When NbPS in Immm is calculated with DFT (r2SCAN), the ⟨V_Bader⟩(Nb) is 12.2 Å³, the ⟨V_Bader⟩(P) is 17.5 Å³ and the ⟨V_Bader⟩(S) is 19.3 Å³.